When the Fm-3m Co₂MnSi(110)/Fd-3m Ge(110) interface is calculated with r²SCAN+rVV10 with HSE06 band edges (remark: this method failed a lab check: a barrier's change between two metals on one substrate), the electron barrier is 0.455 eV and the hole barrier is 0.216 eV.

When the P6₃/mmc Mg(10-11)/R-3m LaCuO₂(01-12) interface is calculated with r²SCAN+rVV10 with HSE06 band edges (remark: this method failed a lab check: a barrier's change between two metals on one substrate), the electron barrier is 0.905 eV and the hole barrier is 2.91 eV.

When ZrSi on top of AlP(110) is calculated with r²SCAN with HSE06 band edges (remark: this method failed a lab check: a barrier's change between two contacts on one III–V crystal; this method failed a lab check: a barrier's change between two nitrides or other such compounds on Si or Ge), the electron barrier is 0.862 eV and the hole barrier is 1.40 eV.

When monolayer WSi2N4 on Rh(111) is calculated with r²SCAN+rVV10 with HSE06 band edges (remark: this method failed a lab check: a barrier's change between two contacts, against spectra), the electron barrier is 1.37 eV and the hole barrier is 1.32 eV.